Calculated properties

Crystal	Symmetry	System	Theory	Remark	Result
gas-phase reaction [Bi(OMe)3]2 → 2 Bi(OMe)3	-	-	a collision-limit estimate on r²SCAN-D4//PBE0-D3(BJ)	not checked against measurements	common logarithm of an upper bound on the high-pressure-limit rate constant in s⁻¹ at 200 °C 10.2; common logarithm of an upper bound on the high-pressure-limit rate constant in s⁻¹ at 300 °C 11.9; common logarithm of an upper bound on the high-pressure-limit rate constant in s⁻¹ at 400 °C 13.0
wurtzite AlN with Hf on 6.25% of the cation sites and compensating vacancies on 2.08% of the cation sites	-	(0001) film at -2% biaxial strain, one quasi-random Al44Hf3N48 cell	DFT (LDA)	not checked against measurements	static dielectric tensor component ε11 = ε22 at constant strain (3 ∥ c) 8.42; low-frequency dielectric constant for E ∥ c, clamped cell 10.04
amorphous In-Ga-Zn oxide (In:Ga:Zn = 3:1:1)	-	In atom (bonded to 7 O; to 5 O without the defect; 3.30 Å from the defect) at interstitial H (charge -1; as a hydroxyl; nearest metals Ga at 2.5 Å, In at 2.7 Å, In at 3.0 Å, In at 3.0 Å and In at 3.3 Å)	DFT (r2SCAN)	such values missed their lab check, which had only other elements; a learned potential made the glass; it may ionize in a larger cell; metals trap two of the electrons, and in HSE06 such forms are almost never as stable as charge +1; includes a lasting rearrangement of the glass; the sign means little, as η is near 1	quadrupole coupling constant C_Q of ¹¹⁵In -229 MHz; quadrupolar asymmetry 0.90
p(2×1)-O/Mo(110) (0.5 ML, threefold hollow)	-	surface Mo atom (bonded to O and 10 Mo, and to Cl of the adsorbate; 1.1 Å below the adsorbate-free surface's top heavy atom) beside reacted AlMe2Cl (split into CH3AlCl (on Mo and O) and CH3 (on Mo)), surface coverage 0.89 nm⁻²	RPBE ΔSCF on r²SCAN+rVV10 geometries	its lab check passed, but had no case like this; other products may be lower	Fermi-referenced Mo 3d5/2 XPS binding energy calibrated to a single measured peak 227.87 eV; Mo 3d5/2 relative binding energy (substrate line set to zero) -0.02 eV
4H-silicon carbide	#186	niobium replacing silicon, 4H, Si(k) site, q = +1, defect concentration 1×10²⁰ cm⁻³, free-carrier scattering neglected	r²SCAN + T-matrix and Boltzmann transport	this method missed its lab check on dopants that give free carriers	average defect scattering rate of 2 THz phonons from mass contrast alone 0.46 ns⁻¹; average defect scattering rate of 3 THz phonons from mass contrast alone 3.1 ns⁻¹; average defect scattering rate of 4 THz phonons from mass contrast alone 16 ns⁻¹; average defect scattering rate of 6 THz phonons from mass contrast alone 300 ns⁻¹; average defect scattering rate of 8 THz phonons from mass contrast alone 95 ns⁻¹; average defect scattering rate of 12 THz phonons from mass contrast alone 59 ns⁻¹
isolated neutral Pd–Sb diatomic system	-	head-on impact, CM-frame energies, lowest electronic state obtained	scalar-relativistic ωB97M-V	not checked against measurements	classical turning point at 1 eV 1.994 Å; classical turning point at 3 eV 1.888 Å; classical turning point at 10 eV 1.703 Å; classical turning point at 30 eV 1.486 Å; classical turning point at 100 eV 1.224 Å; classical turning point at 300 eV 0.971 Å
monoclinic hafnium dioxide	-	complex formed by silicon replacing hafnium and an oxygen self-interstitial, charge -2, on the O site with 3 Hf at 2.04 to 2.14 Å, atom: Si with 4 O at 1.63 to 1.69 Å, part of the defect	HSE06 ΔSCF on r²SCAN geometries	such values missed their lab check; the frozen core may make Si's shifts 10 to 20% too large	ΔEB(Si 2p) relative to Si_Hf (q = 0) -0.51 eV
a-InGaZnO₄ (cooling rate 3 K/ps)	-	In atom (bonded to 6 O at 2.10 to 2.35 Å), quenched structure 8, no defects	LAK on r²SCAN geometries	such values missed their lab check, which had only other elements; a learned potential made the glass	quadrupole coupling constant C_Q of ¹¹⁵In -224 MHz
reaction CH₃OH* → CH₃* + OH* on Si-terminated IrSi(011) (axes b < a < c)	-	-	r²SCAN+rVV10//rev-vdW-DF2	the same calculation in rev-vdW-DF2 missed its lab check	activation energy from the adsorbed reactant 1.10 eV; transition-state energy referenced to the vapour-phase reactant -0.09 eV
a-InZnO (In:Zn = 1:3)	-	Zn atom (bonded to 4 O; 3.21 Å from the defect) at an O vacancy (charge +2; the missing O was bonded to 4 Zn; nearest metals Zn at 2.4 Å, Zn at 2.5 Å, Zn at 2.5 Å, Zn at 2.6 Å and Zn at 2.8 Å)	HSE06 on r²SCAN geometries	such values missed their lab check; a learned potential made the glass; the sign means little, as η is near 1	electric quadrupole interaction constant C_Q(⁶⁷Zn) -13.0 MHz
reaction AlCpCl* → AlCl* + (Cp)* on Al/Co-terminated CoAl(110)	-	-	optB88-vdW//rev-vdW-DF2	the same calculation in rev-vdW-DF2 missed its lab check	activation energy from the adsorbed reactant 0.38 eV
TiSi₂ (titanium disilicide)	#70	nickel diffusing by the vacancy mechanism, substitutional on the Si site, paired with V_Si, lattice parameters a < b < c	DFT (r2SCAN)	-	net Bader charge of the Ni atom in the transition state -0.68 e; magnetic moment of Ni at the transition state 0.0 μ_B; relaxation volume at the saddle point 0.9 Å3; shortest Ni–Si separation in the transition-state geometry 2.47 Å; shortest Ni–Ti separation in the transition-state geometry 2.51 Å